Calculations on an O atom (neighbours Ga at 1.96 Å (which has 5 O), Zn at 2.06 Å (5 O), In at 2.11 Å (5 O), In at 2.32 Å (5 O); 2.42 Å from the defect) at an O vacancy (charge +2; the missing O was bonded to 2 In, 1 Ga and 1 Zn; nearest metals In at 2.1 Å, Ga at 2.2 Å, In at 2.3 Å, Zn at 2.6 Å and In at 3.2 Å) in a-In–Ga–Zn–O with cation ratio In:Ga:Zn = 2:3:1 with HSE06 on r2SCAN geometries (remark: such values missed their lab check; a learned potential made the glass; the sign means little, as η is near 1) yield a quadrupole coupling C_Q of ¹⁷O of 2.28 MHz and a field-gradient asymmetry η of 0.99.
With r²SCAN, we obtain for an O atom (bonded to 3 In and 1 Zn; 3.87 Å from the defect) at interstitial H (charge -1; as a hydroxyl; nearest metals In at 2.4 Å, In at 2.7 Å, In at 2.7 Å, In at 2.8 Å and Zn at 2.8 Å) in a-In-Zn-O (cation ratio In:Zn = 2:1) (remark: such values missed their lab check; a learned potential made the glass; the structure isn't a minimum in HSE06; it may ionize in a larger cell; metals trap two of the electrons, and in HSE06 such forms are almost never as stable as charge +1; the sign means little, as η is near 1) a quadrupole coupling C_Q of ¹⁷O of -0.81 MHz and a field-gradient asymmetry η of 0.97.
Calculations on an O atom (bonded to 1 In and 2 Ga at 1.83 to 2.16 Å) (the higher in coupling of 2 such) in a-In-Ga-O (cation ratio In:Ga = 1:2) (pristine structure from quench run 6) with r²SCAN (remark: such values missed their lab check; a learned potential made the glass) yield a quadrupole coupling C_Q of ¹⁷O of 5.50 MHz and a field-gradient asymmetry η of 0.51.
With LAK on r2SCAN geometries, we obtain for an O atom (bonded to 2 Ga and 1 Zn; 2.98 Å from the defect) at interstitial H (charge +1; as a hydroxyl; nearest metals In at 2.7 Å, In at 2.8 Å, Zn at 2.8 Å, Zn at 2.8 Å and Ga at 3.1 Å) in a-In–Ga–Zn–O with cation ratio In:Ga:Zn = 2:1:3 (remark: such values missed their lab check; a learned potential made the glass; includes a lasting rearrangement of the glass) a quadrupole coupling C_Q of ¹⁷O of 4.45 MHz.
With r²SCAN, we obtain for an O atom (bonded to 1 In and 2 Ga at 1.83 to 2.13 Å) in a-In–Ga–Zn–O with cation ratio In:Ga:Zn = 3:2:1 (pristine structure from quench run 3) (remark: such values missed their lab check; a learned potential made the glass) a quadrupole coupling C_Q of ¹⁷O of 6.16 MHz and a field-gradient asymmetry η of 0.61.
With r²SCAN, we obtain for an O atom (bonded to 3 Ga at 1.81 to 2.12 Å) in a-In–Ga–Zn–O with cation ratio In:Ga:Zn = 1:4:1 (pristine structure from quench run 6) (remark: such values missed their lab check; a learned potential made the glass) a quadrupole coupling C_Q of ¹⁷O of 5.05 MHz and a field-gradient asymmetry η of 0.71.
With LAK on r2SCAN geometries, we obtain for an O atom (bonded to 2 In and 1 Ga; 3.09 Å from the defect) at interstitial H (charge -1; as H on metal; nearest metals In at 1.8 Å, In at 2.3 Å, Ga at 2.5 Å, In at 3.2 Å and Ga at 3.5 Å) in a-In-Ga-O (cation ratio In:Ga = 2:1) (remark: such values missed their lab check; a learned potential made the glass; usually not the lowest form at this charge) a quadrupole coupling C_Q of ¹⁷O of 4.47 MHz.
With r²SCAN, we obtain for an O atom (bonded to 3 Ga at 1.83 to 1.95 Å) in a-In-Ga-O (cation ratio In:Ga = 1:5) (pristine structure from quench run 4) (remark: such values missed their lab check; a learned potential made the glass) a quadrupole coupling C_Q of ¹⁷O of 5.43 MHz and a field-gradient asymmetry η of 0.06.
Calculations on an O atom (bonded to 3 Ga; 3.49 Å from the defect) at an O vacancy holding two H (charge 0; as two H on metals; the missing O was bonded to 3 Ga; nearest metals Ga at 1.8 Å, Ga at 1.9 Å, Ga at 2.0 Å, Ga at 2.8 Å and Ga at 3.2 Å) in a-Ga2O3 with r²SCAN (remark: such values missed their lab check; a learned potential made the glass) yield a quadrupole coupling C_Q of ¹⁷O of 7.34 MHz and a field-gradient asymmetry η of 0.33.
Calculations on an O atom (bonded to 1 Ga and 2 Zn at 1.84 to 1.97 Å) in a-Ga-Zn-O (cation ratio Ga:Zn = 2:1) (pristine structure from quench run 8) with HSE06 on r2SCAN geometries (remark: such values missed their lab check; a learned potential made the glass) yield a quadrupole coupling C_Q of ¹⁷O of 3.70 MHz.
Calculations on an O atom (bonded to 2 In and 2 Zn; 2.97 Å from the defect) at an O vacancy with one H 2.2 Å away (charge -1; as H on metal; the missing O was bonded to 2 In and 1 Zn; the metals nearest to the vacant site are In at 1.6 Å, Zn at 1.7 Å, In at 2.4 Å, Ga at 3.3 Å and In at 3.5 Å) in a-In–Ga–Zn–O with cation ratio In:Ga:Zn = 3:1:1 with LAK on r2SCAN geometries (remark: such values missed their lab check; a learned potential made the glass; it may ionize in a larger cell; metals trap two of the electrons, and in HSE06 such forms are almost never as stable as charge +1) yield a quadrupole coupling C_Q of ¹⁷O of 2.49 MHz.